Computed values

H interstitial near the interface of SiO₂ on both c-plane faces of 4H-SiC (model no. 3), 2.3 Å into the 4H-SiC from interface 2, the C face, (000-1), of 4H-SiC against SiO2, bonded to 1 C at charge +1, bonded to 3 Si at charge -1 by HISS (remark: one site in one model; shallow levels aren't counted; its depth differs with its charge) -> stable charge with the Fermi level at the VBM of 4H-SiC 1 e, stable charge with the Fermi level at the CBM of 4H-SiC -1 e